With r²SCAN+rVV10, we obtain for ZnIn$_2$Ga$_2$As$_4$Te [Cm, No. 8] a net magnetic moment of 0.00 μB/atom.

Calculations on LiO2 [P-421m] with r2SCAN meta-GGA yield a net magnetic moment of 0.00 μB/atom.

Calculations on Hf2Ti3GeO12 [Cmm2] with r2SCAN meta-GGA yield a net magnetic moment of 0.00 μB/atom.

Calculations on Li2SiN4S [I-4] with r2SCAN meta-GGA yield a net magnetic moment of 0.00 μB/atom.

Calculations on Sn11As4 [F-43m] with r²SCAN+rVV10 yield a net magnetic moment of 0.00 μB/atom.

Calculations on Y$_5$N$_3$S$_2$ [R$\bar{3}$m, No. 166] with r2SCAN meta-GGA yield a net magnetic moment of 0.00 μB/atom.

Calculations on niobium monoxide [Pm$\bar{3}$m, No. 221] with r2SCAN meta-GGA yield a net magnetic moment of 0.00 μB/atom.

Calculations on Ta$_6$C$_3$N [R3, No. 146] with r2SCAN meta-GGA yield a net magnetic moment of 0.00 μB/atom.

With r2SCAN meta-GGA, we obtain for SiN$_2$ [Pa$\bar{3}$, No. 205] a net magnetic moment of 0.00 μB/atom.

Calculations on Co2NiSi6 [P-3m1] with r2SCAN meta-GGA yield a net magnetic moment of 0.00 μB/atom.

Calculations on Mg3HgPo4 [P-43m] with r²SCAN+rVV10 yield a net magnetic moment of 0.00 μB/atom.

With r2SCAN meta-GGA, we obtain for ZrTi$_2$ intermetallic [Cmcm, No. 63] (remark: the magnetic order is undecided) a net magnetic moment of 0.00 μB/atom.

With r²SCANh, we obtain for cesium gold cadmium phosphide (Cs$_2$Au$_2$CdP$_2$) [C2/m, No. 12] a net magnetic moment of 0.00 μB/atom.

Calculations on barium tantalum vanadium oxide (BaTaVO$_6$) [Pmc2$_1$, No. 26] with r²SCAN+rVV10 yield a net magnetic moment of 0.00 μB/atom.

Calculations on CdSrO2 [Pmmn, No. 59] with r2SCAN meta-GGA yield a net magnetic moment of 0.00 μB/atom.

With r2SCAN meta-GGA, we obtain for Pd$_2$AgZn intermetallic [P4/mmm, No. 123] a net magnetic moment of 0.00 μB/atom.

With r2SCAN meta-GGA, we obtain for hafnium molybdenum nitride (HfMo$_2$N$_4$) [Pnnm, No. 58] a net magnetic moment of 0.00 μB/atom.

With r2SCAN meta-GGA, we obtain for holmium yttrium ruthenium boride (HoYRu$_2$B$_4$) [Amm2, No. 38] (remark: 4f moments left out) a net magnetic moment of 0.00 μB/atom.

With r2SCAN meta-GGA, we obtain for Cu$_3$Hg$_2$Ga$_3$Ge$_4$Te$_{16}$ [P$\bar{4}$, No. 81] a net magnetic moment of 0.00 μB/atom.

With HSE06 hybrid DFT, we obtain for strontium magnesium bismuth hydride (SrMgBiH) [P4/nmm, No. 129] a net magnetic moment of 0.00 μB/atom.

Calculations on NaLiSrMgF$_6$ [P2$_1$, No. 4] with r2SCAN meta-GGA yield a net magnetic moment of 0.00 μB/atom.

With r²SCAN+rVV10, we obtain for K$_2$Ge$_2$O$_3$ [I2$_1$3, No. 199] a net magnetic moment of 0.00 μB/atom.

With r2SCAN meta-GGA, we obtain for niobium rhenium boride (NbRe$_2$B) [Cmcm, No. 63] a net magnetic moment of 0.00 μB/atom.

Calculations on terbium indium fluoride (TbInF$_4$) [Cm, No. 8] with r2SCAN meta-GGA (remark: 4f moments left out) yield a net magnetic moment of 0.00 μB/atom.

Calculations on ScZrNb$_4$Cu$_3$ intermetallic [Fmmm, No. 69] with r2SCAN meta-GGA yield a net magnetic moment of 0.00 μB/atom.

Calculations on MgGaSiAs3 [C2221] with r²SCAN+rVV10 yield a net magnetic moment of 0.00 μB/atom.

Calculations on MgTeSe [Pmn2$_1$, No. 31] with optB86b-vdW yield a net magnetic moment of 0.00 μB/atom.

With r2SCAN meta-GGA, we obtain for L12 MgAg$_3$ a net magnetic moment of 0.00 μB/atom.

With r2SCAN meta-GGA, we obtain for YGaAl2 [P4/mmm] a net magnetic moment of 0.00 μB/atom.

Calculations on Zn$_4$In$_5$RhV$_2$O$_{18}$ [C2/m, No. 12] with HSE06 hybrid DFT yield a net magnetic moment of 0.00 μB/atom.

Calculations on Na5Ca2N [P-3m1] with r²SCAN+rVV10 yield a net magnetic moment of 0.00 μB/atom.

Calculations on La$_2$Y intermetallic [Cmcm, No. 63] with r2SCAN meta-GGA yield a net magnetic moment of 0.00 μB/atom.